Calculated properties

MgHgZn2O4 [Pmm2] was studied in LDA, where its mean atomic volume equals 12.6 A^3/atom.

Within HSEsol, GaHg2AgTe4 [I-42m] (+2.4% biaxial strain in the (001) plane, other dimensions held) is found to have a calculated energy band gap of 0.41 eV.

LiTaPtCd [F-43m] was studied in PET-OMat-S (machine-learned potential), where its mean atomic volume equals 16.2 A^3/atom.

AlAuNb [Cmcm] was studied in PBEsol, where its mean atomic volume equals 16.4 A^3/atom.

InTa3 [P4/mmm] (+2.4% uniaxial strain along [001], other dimensions held) was studied in PBEsol, where its resistivity ρ at 300 K equals 28.0 μΩ-cm.

Si7C [Amm2] (+3.38% shear strain between [100] and [001]) was studied in HSE06, where its E(ε) − E(0) equals 5.495 meV/atom and its τ_shear equals 2.994 GPa.

Zr3HfBr8 [R3m] (on the lattice of HfZr3Cl8) was studied in DD-PBE0, where its calculated direct band gap equals 0.839 eV.

Within PET-MAD-S 1.6 (machine-learned potential), GaMg3Sr [Cmcm] is found to have a mean atomic volume of 26.7 A^3/atom.

Within PBEsol on HSE06 bands + spin-orbit coupling, 3R-MoSe2 [R3m] is found to have a μ_h (⊥ c, 300 K) of 226.0 cm² V⁻¹ s⁻¹ and a ⟨μ_h⟩ in the strained plane (300 K) of 226.0 cm² V⁻¹ s⁻¹.

Cs2NaGaF6 [Fm-3m] was studied in evGW@r2SCAN, where its calculated direct band gap equals 11.55 eV.

Within SCAN, GaYSe2 [R-3m] is found to have a calculated direct band gap of 1.888 eV.

Ga6Co3RuFe2 [C2/m] was studied in PBEsol+DMFT, where its calculated energy band gap equals 0.00 eV.

HfCuAgSe3 [Cmcm] was studied in r2SCAN, where its mean atomic volume equals 20.7 A^3/atom.

Within PET-OMat-S (machine-learned potential), Sc6TeS12 [R-3] is found to have a ΔH_f of -1.36 eV atom⁻¹.

Mg3Cd2S3Se2 [Imm2] was studied in GW (G0W0@r2SCAN) (remark: doubtful: differences from other cells or methods may come from unequal k-meshes, smearings or other settings), where its calculated energy band gap equals 3.21 eV.

BaLi2Se2 [P-3m1] was studied in PET-OMat-S (machine-learned potential) (remark: without LO-TO splitting), where its highest optical phonon frequency at Γ equals 341 cm-1.